Simulation summary

zinc-blende silicon carbide, oxygen atom occupying a carbon lattice site, ground-state structure at each charge state q by r²SCAN (remark: one charge would lose its carrier to a band; not checked against measurements) => charge-state transition level (0/+) referenced to the VBM 1.87 eV, pressure derivative of the (+1/0) level position above the valence-band maximum 9 meV/GPa, pressure coefficient of the depth of the (+1/0) charge transition level below the conduction band edge -12 meV/GPa
gas-phase dissociative electron attachment e⁻ + CuCl(C2Me2) → Cu(C2Me2)⁻ (as loosely held pieces) + Cl, C2Me2: 2-butyne by PBE0-D3(BJ)//ωB97X-D3(BJ) (remark: not checked against measurements) => thermodynamic threshold (T = 0 K) 4.18 eV
TiN (100), bare, reaction Ru(tmm)(CO)3 → Ru(tmm)(CO)2* + CO* (Ru(tmm)(CO)3 = tricarbonyl(trimethylenemethane)ruthenium) at a full inhibitor layer of aniline (bound by aniline → C6H6N* + ½ H2; 4.5 per nm²), 1.78 nm² periodic slab, gas held at 10 Pa by transition-state theory on rev-vdW-DF2//r2SCAN+rVV10 (remark: not checked against measurements; from a constrained structure, not a true saddle; its electronic state is in doubt; the inhibitors move aside, over an unknown barrier; with estimated vibrations) => Arrhenius Ea of the reaction from the adsorbed state at 250 °C 4.92 eV, log10 of the rate constant from the adsorbed state in s⁻¹ at 250 °C -36.1, log10 of the reaction probability at 250 °C -51.4
an isolated pair of neutral B and Co atoms, lowest electronic state found, relative to the separate atoms by scalar-relativistic PBE0 (remark: not checked against measurements) => pair interaction energy at an interatomic distance of 0.35 Å 769.7 eV, pair interaction energy at an interatomic distance of 0.4 Å 548.9 eV, pair interaction energy at an interatomic distance of 0.45 Å 400.9 eV, pair interaction energy at an interatomic distance of 0.5 Å 294.7 eV, pair interaction energy at an interatomic distance of 0.6 Å 158.9 eV, pair interaction energy at an interatomic distance of 0.7 Å 85.65 eV
substitutional N at the O site in a-InGaZnO with In:Ga:Zn = 1:4:1, former O site (originally 3 × Ga at 1.82/2.03/2.18 Å, 1 × In at 2.34 Å), EF at CB edge, vs. 1/2 N2 and 1/2 O2 by HISS (remark: a learned potential made the glass; not checked against measurements, and a related check on crystals missed; one site in one model) => E^f (q = +1) 6.93 eV, E^f (q = -1) 3.12 eV
wurtzite aluminum nitride, pair made of an yttrium atom occupying an aluminum lattice site and an aluminum monovacancy, total magnetic moment 2 μB for q = -1 and 1 μB for q = -2, metastable configuration at q = -2 by HSE (remark: the carrier changes its orbital on the way; such barriers missed their lab check, and real ones can be far lower) => Marcus-theory energy barrier to electron capture, initial charge -1 2.05 eV, Marcus barrier for hole capture in charge state -2 1.01 eV
intermediate in the aqueous cleavage of the Si-C bond of Si(OH)3-CH2NH2 (a cluster model of a low-k film, as made or after a plasma) by acid hydrolysis with H3O⁺, 3 further explicit waters, etchant at 1 mol/L, associative path; at this point: adduct by B3LYP-D4/C-PCM => Si–C distance to the leaving group 1.896 Å
β-Si3N4(0001) with 6.0 OH and 6.0 NH per nm², HfCl4 adsorbed on a full inhibitor layer of (dimethylamino)trimethylsilane (bound by SiMe3(NMe2) + H* → SiC3H9* + C2H7N; 2.0 per nm²), 1.50 nm² cell, gas at 10 Pa by transition-state theory on HSE06-D3(BJ)//r2SCAN+rVV10 (remark: not checked against measurements; the slab has a lower form; with estimated vibrations) => common logarithm of the fraction of sites occupied by the intact molecule at equilibrium at 250 °C, disregarding reactions -9.2
the gas-phase dissociative electron attachment e⁻ + Mo(iPrCp)2H2 → Mo(iPrCp)H2 + iPrCp⁻ by ωB97M-V//ωB97X-D3(BJ) (remark: not checked against measurements) => thermodynamic threshold (T = 0 K) 3.24 eV
gas-phase reaction WI6 → WI5 + I by a collision-limit estimate on ωB97M-V//PBE0-D3(BJ) (remark: not checked against measurements; unsure, as CCSD(T) disagrees; at the collision or kT/h limit) => maximum possible log10 k∞ at 200 °C, k∞ in s⁻¹ 13.0, maximum possible log10 k∞ at 300 °C, k∞ in s⁻¹ 13.1, maximum possible log10 k∞ at 400 °C, k∞ in s⁻¹ 13.1
Sb in place of one Rh atom in the top plane of the Rh(111) surface by rev-vdW-DF2 (remark: this method missed its lab check on pure metals) => substitution energy E_sub with SbH3 gas minus 3/2 H2 as the Sb reservoir and solid Rh as the Rh reservoir -3.40 eV, seg. energy (ref. like site at depth 4.3 Å, negative favors this site) -1.71 eV
hydrogen-terminated germanium (100)-(2×1) with one hydrogen atom at each end of every dimer, loss peak (mostly the Ge-H stretch of GeH bonded to three Ge) in the infrared difference spectrum (after less before, reacting groups only, field normal to the surface, 20 cm-1 line width) of the step Ge-H* + SiMe3(NMe2) → Ge-SiMe3* + HNMe2, A_cell = 1.3 nm² by r2SCAN+rVV10 (remark: the product may have lower forms) => harmonic wavenumber 2057 cm⁻¹